clean Ru(0001), surface Ru atom (bonded to 9 Ru, and to O of the adsorbate; 0.1 Å above the adsorbate-free surface's top heavy atom) beside intact adsorbed Hf(MeCp)2Me(OMe), at a coverage of 0.63/nm² / r2SCAN on r2SCAN+rVV10 geometries (remark: partly dissociated, with a bond stretched by over 18%; at best metastable, as a reacted form is lower) / Ru Bader charge (ground state): 0.03 e / Ru Bader charge (core-hole state, incl. hole charge): -0.24 e